First-principles data

When Zr4CN3 (Cmmm) is calculated with HSE (remark: doubtful: it includes the strain energy of another functional's geometry), the formation energy is -1.7 eV/atom.